First-principles data

[r2SCAN] W2NbTa6 (C2/m): lightness (L*) = 76, CIE a* = 1, yellowness (b*) = 1, chroma (C*_ab) = 1
[r2SCAN] Pd13S2 (P-1): elastic stiffness constant C11 = 196 GPa, elastic stiffness constant C12 = 140 GPa, elastic stiffness constant C13 = 134 GPa, elastic stiffness constant C22 = 191 GPa, elastic stiffness constant C23 = 122 GPa, elastic stiffness constant C33 = 168 GPa
[r2SCAN] VRhMnSe4 (P1): highest spin moment in any atom-centred sphere = 4.19 μ_B
[r2SCAN] HoB2C2 (P4/mbm): interband ε_2 averaged over 800–2500 nm = 8.0
[r2SCAN] Ni6B2P (Immm): volume = 9.3 Å^3/atom
[r2SCAN] Rh3Mg2Sb2 (R3m): lightness (L*) = 73, CIE a* = 5, yellowness (b*) = 11, chroma (C*_ab) = 12
[r2SCAN+rVV10] C4H6AgN3 (I-42d): hole eff. mass (ab plane) = 16 m₀, m*_h,∥c = 2.3 m₀
[r2SCAN] RbNi(CN)2Br (I4/mmm): band gap pressure coefficient = -117 meV/GPa, calculated derivative of the band gap with respect to ln V = 2.98 eV, calculated a_V (lowest direct gap) = 2.19 eV, logarithmic volume derivative of the magnetic moment = 0.08, incompressibility K = 25.5 GPa
[r2SCAN+U] Pu2Rb2O7 (Imma): mean Bader effective charge Q_B of Rb = 0.88 e, mean Bader effective charge Q_B of Pu = 2.73 e, mean Bader effective charge Q_B of O = -1.03 e
[r2SCAN] Sn6Co4Sc (I-42m): distance between the nearest cobalt and tin atoms = 2.49 Å, distance between the nearest scandium and cobalt atoms = 3.08 Å
[r2SCAN+rVV10] In5Se5Cl (P21/m): bulk/shear modulus ratio = 2.02, longitudinal sound velocity v_L = 3.26 km s⁻¹, speed of sound (transverse waves) = 1.78 km s⁻¹, Debye sound velocity v_D = 1.99 km s⁻¹, Debye temperature = 199 K, minimum lattice contribution to the thermal conductivity = 0.43 W/(m·K)
[r2SCAN] Bi2ZnPt7P2 (I4/mmm): formation enthalpy = -0.46 eV/atom
[r2SCAN] WSr2N3 (P-1): electron effective mass at 18° from [011] = 0.63 m₀, electron m* at 29° relative to the a axis = 0.84 m₀, electron effective mass at 13° from [1−11] = 0.96 m₀
[r2SCAN] Al5Co4Si (C2/m): modulus of rigidity (G) = 90.6 GPa, Young's modulus of elasticity = 229 GPa, transverse contraction ratio = 0.26, density = 5.09 g/cc, incompressibility K = 161 GPa, universal anisotropy index A^U = 0.25
[r2SCAN] Ni2GeSe4 (Pnma): formation enthalpy = -0.33 eV/atom
[r2SCAN] ZnYGe2 (I4/mmm): real relative permittivity (n² − k²) at 633 nm = -0.62, imaginary dielectric function ε_2(633 nm) = 14